DFT results

Within r²SCAN, A15 Nb3Si (+3% biaxial strain in the (001) plane, other dimensions held) is found to have an electronic DOS in a window of about ±0.2 eV centered on the Fermi energy of 1.261 states/eV per atom, an energy relative to the unstrained structure of 35.78 meV per atom and a mean biaxial stress (tension positive) of 10.94 GPa.
Within LDA, TaRuAgNi (space group Pmmm, No. 47) is found to have an electronic DOS in a window of about ±0.2 eV centered on the Fermi energy of 0.226 states/eV per atom and a mean carrier speed at the Fermi energy of 3.705 10⁵ m/s.
Pd2Tl3 (space group P-3m1) was studied in HSE12s, where its electronic DOS in a window of about ±0.2 eV centered on the Fermi energy equals 0.257 states/eV per atom.
Ta3Ru (space group Fm-3m, No. 225) was studied in vdW-DF-cx, where its electronic DOS in a window of about ±0.2 eV centered on the Fermi energy equals 0.591 states/eV per atom, its mean carrier speed at the Fermi energy equals 5.190 10⁵ m/s and its ΔE relative to P4/mmm equals 54.03 meV per atom.